compound; space group; case; method; net magnetic moment μ [μB per atom]
F6FeFr; No. 148; in the unit cell of FrOsF6; r2SCAN+rVV10; 0.38